Calculated properties

trigonal AlBN2 [P3m1, trigonal]
functional: r²SCAN
m_h* (harmonic average over directions): 0.783 m0

monoclinic Mo2SnSe6 [Cm, monoclinic], -2.4% biaxial strain in the (001) plane
functional: r2SCAN+D3(BJ)
V/N: 21.6 Å^3/atom

tetragonal TiPtS4 [I4_1md, tetragonal]
functional: r²SCAN
V/N: 19.1 Å^3/atom

orthorhombic Th4N2Sb2SO [C222, orthorhombic]
functional: v2-sregTM
m_h* (harmonic average over directions): 0.280 m0
median optical excitation energy: 2.733 eV

montroydite (HgO) [Pnma]
functional: MS1
electron effective mass: 1.04 m0

monoclinic Ag3Rh3Co6Al4 [Cm, monoclinic]
functional: GGA-PBEsol
a-axis length: 10.30 Å
cell parameter along the b axis: 7.742 Å
lattice parameter c: 6.984 Å
calculated density: 8.740 g/cm³
mean nearest-neighbour distance: 2.458 Å
angle between the a and c axes of the conventional cell: 131.7 degrees

trigonal MgHfN2 [P3m1, trigonal]
functional: HSE
heat of formation: -1.43 eV/atom

tetragonal Lu4ScGa5 [P4/mmm, tetragonal]
functional: PET-OMat-S (machine-learned potential)
lowest optical-branch frequency at the BZ center (negative for an imaginary mode): 42.91 cm⁻¹

alpha-MoB2, +3% biaxial strain in the (11-20) plane
functional: r2SCAN-L
calculated bandgap energy: 0.00 eV
experiment: unstrained MoB2 (hexagonal, P6/mmm): band gap 0 eV (metallic, no gap)

tetragonal Na4UO5 [I4/m, tetragonal], +0.75% uniaxial strain along [001]
functional: r²SCAN
V/N: 13.0 Å^3/atom

tetragonal Pb3RuFe2O9 [P4/mmm, tetragonal]
functional: GGA-PBEsol
heat of formation: -1.18 eV/atom

orthorhombic Ba3Ti2O7 [Imm2, orthorhombic], -3% biaxial strain in the (010) plane, other dimensions held
functional: r²SCAN
strain energy per atom: 26.79 meV per atom
average in-plane stress (σ_xx + σ_yy)/2 (tensile > 0): -10.89 GPa

hexagonal Nb3Ni2 [P6_3/mmc, hexagonal]
functional: revTPSS
calculated bandgap energy: 0.00 eV

tetragonal Cd2Zn3Se5 [I-4m2, tetragonal], +2.4% biaxial strain in the (001) plane
functional: r2SCAN+D3(BJ)
V/N: 25.0 Å^3/atom

tetragonal Mn4Al [I4/m, tetragonal]
functional: AM05
remark: doubtful: it includes the strain energy of another functional's geometry
heat of formation: -0.12 eV/atom

monoclinic TaNbN2 [Cm, monoclinic]
functional: GGA-PBEsol
heat of formation: -0.92 eV/atom

monoclinic TaNbWS6 [Cm, monoclinic]
functional: r2SCAN+D3(BJ)
remark: doubtful
D(E) averaged from about 0.2 eV below to about 0.2 eV above E_F: 0.295 states/eV per atom

In3GaAl2As6 [Cm]
functional: GGA-PBEsol
extinction coefficient at 193 nm: 2.422

cubic NaBaHgBi [F-43m, cubic]
functional: r²SCAN
V/N: 33.7 Å^3/atom

monoclinic C2H6Cd [P2_1/c, monoclinic]
functional: DD-RSH-CAM
calculated E_g (direct): 6.316 eV

monoclinic C4Te6 [P2_1/c, monoclinic]
functional: r2SCAN0
calculated E_g (direct): 1.687 eV

MnN2O2 [P-3m1]
functional: r2SCAN+rVV10
a-axis length: 2.904 Å
lattice parameter c: 8.219 Å
calculated density: 3.179 g/cm³
mean nearest-neighbour distance: 1.592 Å

triclinic ZnInGaSe3Te [P1, triclinic], -2.4% uniaxial strain along [100]
functional: HSE
calculated E_g (direct): 1.938 eV
m_h* (harmonic average over directions): 0.325 m0
strain energy per atom: 1.798 meV per atom
σ_uniaxial (tensile > 0): -0.797 GPa

tetragonal ScPt2Zn2 [P4/mmm, tetragonal]
functional: MACE-MPA-0 (machine-learned potential)
remark: without LO-TO splitting
highest optical phonon frequency at Γ: 217 cm⁻¹